Calculated properties

With r2SCAN + T-matrix and Boltzmann transport, we obtain for Zr on C's site in 3C-SiC (F-43m) (charge +2, Zr relaxed off the site, like an interstitial beside a vacancy, no free-carrier scattering, 1e20 defects/cm³) (remark: this method missed its lab check on dopants that give free carriers) an average phonon-defect relaxation rate 1/τ at 2 THz, mass mismatch only of 0.63 ns⁻¹, an average phonon-defect relaxation rate 1/τ at 3 THz, mass mismatch only of 4.5 ns⁻¹, an average phonon-defect relaxation rate 1/τ at 4 THz, mass mismatch only of 26 ns⁻¹, an average phonon-defect relaxation rate 1/τ at 6 THz, mass mismatch only of 340 ns⁻¹, an average phonon-defect relaxation rate 1/τ at 8 THz, mass mismatch only of 100 ns⁻¹ and an average phonon-defect relaxation rate 1/τ at 12 THz, mass mismatch only of 67 ns⁻¹.